An H atom (of a hydroxyl; nearest O at 0.971 and 2.50 Å; its O has Zn at 2.00 Å (which has 4 O), In at 2.33 Å (5 O), In at 2.48 Å (4 O)) at interstitial H (charge -1; as a hydroxyl; nearest metals Zn at 2.5 Å, In at 2.8 Å, Ga at 2.9 Å, In at 2.9 Å and Ga at 3.5 Å) in amorphous InGaZnO4 of low density (4.75 g/cm³) was studied in DFT-r2SCAN (remark: such values missed their lab check, which had only other elements; a learned potential made the glass; it may ionize in a larger cell; metals trap two of the electrons, and in HSE06 such forms are almost never as stable as charge +1; includes a lasting rearrangement of the glass), where its quadrupole coupling C_Q of ²H equals 0.291 MHz and its field-gradient asymmetry η equals 0.03.